DFT results

amorphous InGaZnO4 of low density (5.24 g/cm³), O atom (bonded to 1 In, 1 Ga and 1 Zn at 1.83 to 2.13 Å), defect-free, quenched sample 6 / DFT (r2SCAN) (remark: such values missed their lab check; a learned potential made the glass) / quadrupole coupling C_Q of ¹⁷O: 5.18 MHz / field-gradient asymmetry η: 0.33